1. ordered Ge0.75Si0.25 (No. 160), biaxial ε_∥ = -1.5%, (0001) plane: Tersoff (force field) E_strained − E_unstrained 6.112 meV/atom, mean in-plane stress σ_∥ (positive = tensile) -3.037 GPa
2. Fe3Ni4 (No. 12), ε_biax = -3% in the (100) plane, all other strains zero: PET-OMat-S (machine-learned potential) E_strained − E_unstrained 17.74 meV/atom, mean in-plane stress σ_∥ (positive = tensile) -2.558 GPa
3. orthorhombic barium metatitanate, -1.6% [100] uniaxial strain: rigid-ion Morse (force field) (remark: doubtful) E_strained − E_unstrained 1.368 meV/atom, uniaxial stress (tension positive) -2.203 GPa
4. YSc3InN5 (No. 8), +3.6% [010] uniaxial strain: PET-OMat-S+D3(BJ) (machine-learned potential) E_strained − E_unstrained 14.86 meV/atom, uniaxial stress (tension positive) 10.66 GPa
5. KScO2 (R-3m), +3% uniaxial strain along [1-100], other dimensions held: PBEsol E_strained − E_unstrained 7.837 meV/atom, uniaxial stress (tension positive) 6.343 GPa
6. ordered HfSn0.5Si0.5O4 (No. 119), biaxial ε_∥ = +1%, (001) plane: PBE E_strained − E_unstrained 2.582 meV/atom, mean in-plane stress σ_∥ (positive = tensile) 3.297 GPa
7. ordered In0.25Sc0.25Al0.5N (No. 156), biaxial ε_∥ = +1%, (10-10) plane: HSE06 (remark: doubtful: it includes the strain energy of another functional's geometry) E_strained − E_unstrained 6.935 meV/atom
8. Y2BiSbO7 (No. 74), shear strain of +3.6% between the [001] and [010] directions: PBE E_strained − E_unstrained 5.056 meV/atom, tangential stress 3.154 GPa
9. beta-trisilicon tetranitride (No. 176), +3.6% [11-20] uniaxial strain: GFN1-xTB (tight binding) E_strained − E_unstrained 10.65 meV/atom, uniaxial stress (tension positive) 8.527 GPa
10. MgAl (No. 10), -0.5% [001] uniaxial strain: MEAM (force field) E_strained − E_unstrained 0.106 meV/atom, uniaxial stress (tension positive) -0.344 GPa
11. cubic KSF (No. 225), -0.8% [001] uniaxial strain: PET-OMat-S (machine-learned potential) E_strained − E_unstrained 0.066 meV/atom, uniaxial stress (tension positive) -0.169 GPa
12. EuSrSeTe (No. 160), -3% [0001] uniaxial strain: MACE-MPA-0 (machine-learned potential) E_strained − E_unstrained 4.522 meV/atom, uniaxial stress (tension positive) -1.400 GPa
13. CuAu-I Al0.5Ga0.5As, ε_biax = +3% in the (110) plane, all other strains zero: PBEsol E_strained − E_unstrained 18.17 meV/atom, mean in-plane stress σ_∥ (positive = tensile) 4.108 GPa
14. ZrNbCN (No. 123), biaxial ε_∥ = +3.6%, (001) plane: PET-OMat-S (machine-learned potential) E_strained − E_unstrained 51.77 meV/atom, mean in-plane stress σ_∥ (positive = tensile) 17.83 GPa
15. MnCuZnAl (No. 99), shear strain of +2.25% between the [100] and [001] directions: PET-OMat-S (machine-learned potential) E_strained − E_unstrained 1.935 meV/atom, tangential stress 2.094 GPa
16. ordered Ge0.25Si0.75C (No. 156), biaxial ε_∥ = +1.5%, (0001) plane: GFN1-xTB (tight binding) E_strained − E_unstrained 7.337 meV/atom, mean in-plane stress σ_∥ (positive = tensile) 6.633 GPa
17. TlAlF4 (thallium tetrafluoroaluminate) (No. 140), biaxial ε_∥ = -0.75%, (110) plane: PBEsol E_strained − E_unstrained 0.812 meV/atom, mean in-plane stress σ_∥ (positive = tensile) -1.075 GPa
18. HfPtSe4 (No. 10), ε_biax = +2% in the (100) plane, all other strains zero: PET-OMat-S+D3(BJ) (machine-learned potential) E_strained − E_unstrained 7.575 meV/atom, mean in-plane stress σ_∥ (positive = tensile) 2.583 GPa
19. rutile vanadium(IV) oxide (No. 136), +1% [001] uniaxial strain: PET-OMat-S (machine-learned potential) (remark: doubtful: it relaxed to a cell whose proportions differ from the given one's by over 8%) E_strained − E_unstrained 0.755 meV/atom, uniaxial stress (tension positive) 2.469 GPa
20. ordered CoGe0.25Si0.75 (No. 146), +1% [11-20] uniaxial strain: SevenNet-0 (machine-learned potential) E_strained − E_unstrained 0.734 meV/atom, uniaxial stress (tension positive) 2.059 GPa
21. ordered Zn0.5Hg0.5Te (No. 160), biaxial ε_∥ = +2%, (0001) plane: PBE E_strained − E_unstrained 5.259 meV/atom, mean in-plane stress σ_∥ (positive = tensile) 1.376 GPa
22. PdNi3Ge2Si2 (No. 6), -3% [100] uniaxial strain: PET-OMat-S (machine-learned potential) E_strained − E_unstrained 3.415 meV/atom, uniaxial stress (tension positive) -2.533 GPa
23. ordered ZnS0.4Te0.6 (No. 160), -1.5% [1-100] uniaxial strain: PET-OMAD-S (machine-learned potential) E_strained − E_unstrained 1.192 meV/atom, uniaxial stress (tension positive) -1.054 GPa
24. MgScGaO4 (R3m), -0.8% biaxial strain in the (0001) plane: PET-OMAD-S (machine-learned potential) E_strained − E_unstrained 1.303 meV/atom, mean in-plane stress σ_∥ (positive = tensile) -2.353 GPa
25. GeBi2Te4 (No. 166), ε_biax = -3% in the (0001) plane, all other strains zero: LDA E_strained − E_unstrained 20.43 meV/atom, mean in-plane stress σ_∥ (positive = tensile) -3.675 GPa
26. Li2AuGe (F-43m), -0.8% uniaxial strain along [001]: PET-OMAD-S (machine-learned potential) E_strained − E_unstrained 0.071 meV/atom, uniaxial stress (tension positive) -0.213 GPa
27. ordered PbSe0.5Te0.5 (No. 26), biaxial ε_∥ = +3%, (100) plane: PBEsol (remark: doubtful) E_strained − E_unstrained 9.656 meV/atom
28. Co2AlPb2 (No. 164), ε_biax = +2% in the (0001) plane, all other strains zero: MACE-MPA-0 (machine-learned potential) (remark: doubtful: it relaxed to a cell whose proportions differ from the given one's by over 8%) E_strained − E_unstrained 7.635 meV/atom, mean in-plane stress σ_∥ (positive = tensile) 2.834 GPa
29. In3GaSe4, sheet, +4% biaxial strain in its plane: PET-MAD-S 1.6+D3(BJ) (machine-learned potential) E_strained − E_unstrained 23.44 meV/atom, average in-plane stress (tensile positive) 2.543 N/m
30. ordered ZnS0.5Se0.5 (No. 156), biaxial ε_∥ = +3%, (0001) plane: Stillinger-Weber (force field) E_strained − E_unstrained 15.60 meV/atom, mean in-plane stress σ_∥ (positive = tensile) 3.843 GPa
31. SnGe (Pm), +1.12% shear strain between [010] and [001]: MACE-MPA-0 (machine-learned potential) E_strained − E_unstrained 0.181 meV/atom, tangential stress 0.180 GPa
32. PbTiCl3I3, 2D sheet, in-plane ε_xx = ε_yy = +1.6%: PBEsol E_strained − E_unstrained 0.479 meV/atom, average in-plane stress (tensile positive) 0.210 N/m